1. the reaction WF6* + AlH2* → WF5* + AlH2F* on W(110): r²SCAN+rVV10//rev-vdW-DF2 (remark: the same calculation in rev-vdW-DF2 missed its lab check; an adsorbed state has a lower form, perhaps behind a barrier; the path may rise further; only an estimate, as no saddle converged) E_TS − E_IS, with the reactants adsorbed separately as the initial state 1.40 eV
2. the reaction cyclo[CCCH2CHCCHCH2CH]* + O* → cyclo[CCCHCH2CHCCHCH]* + OH* on Pt(111): r²SCAN+rVV10//rev-vdW-DF2 (remark: the same calculation in rev-vdW-DF2 missed its lab check) E_TS − E_IS, with the reactants adsorbed separately as the initial state 1.65 eV
3. reaction Cu(hfac)2* + H* → Cu(hfac)* + Hhfac* on Al/Cu-terminated θ-CuAl2(101), Hhfac: hexafluoroacetylacetone (enol), hfac: hexafluoroacetylacetonate: rev-vdW-DF2 (remark: this method missed its lab check; a bond is so stretched that an adsorbate may be little more than its pieces; the barrier may be far too high, as the path may not begin at the reactant's lowest pose; only an estimate, as no saddle converged) E_TS − E_IS, with the reactants adsorbed separately as the initial state 1.36 eV
4. elementary reaction Ta(CH3)NCl2* + H* → TaNCl2* + CH4* on ε-TaN(10-11) with N termination: optB88-vdW//rev-vdW-DF2 (remark: the same calculation in rev-vdW-DF2 missed its lab check) E_TS − E_IS, with the reactants adsorbed separately as the initial state 1.73 eV